DFT results

According to DFT (PBEsol), orthorhombic CrMoN2 (Pmm2, #25) has a density of 8.189 g/cm³, a mean distance to the nearest neighbour of 2.076 Å, a lattice constant a of 2.708 Å, a lattice constant b of 2.767 Å, a lattice constant c of 4.763 Å and a mean distance from the Cr site to its 6 nearest neighbours of 2.065 Å.